Simulation summary

[PBEsol on HSE06 geometries] hexagonal La2O3 (space group P-3m1), Al on La's site, charge -1, spin 1/2, about Cs symmetry, nucleus: La with 7 O at 2.41 to 2.94 Å, with the most spin, mean of 2 alike (remark: hardly checked against measurements for such a metal; the cell is far too small for this state; the orbital term is left out, and may be large; the isotropic part lacks core polarization): isotropic HFCC for lanthanum-139 = 24.8 MHz, b(¹³⁹La) (A∥ = a_iso + 2b) = 8.75 MHz